Hg2STe [P4/mmm], at 3 GPa by AM05 → average volume per atom 23 Å³ per atom
SnZrSr2O6 [Pmm2] by rigid-ion Morse (force field) (remark: doubtful) → average volume per atom 14 Å³ per atom
AuIn2Sb3 [Cc] by PBEsol → average volume per atom 33 Å³ per atom
Al3Cu2Ir [Fmm2] by r2SCAN → average volume per atom 14 Å³ per atom
TiSnSi2O8 [Immm] by PBE → average volume per atom 10 Å³ per atom
PtTiS4 [P2/m] by PBE+D3(BJ) → average volume per atom 18 Å³ per atom
BiCl [C2/m] by rVV10 → average volume per atom 32 Å³ per atom
Sn2STe [R-3m] by PBE → average volume per atom 29 Å³ per atom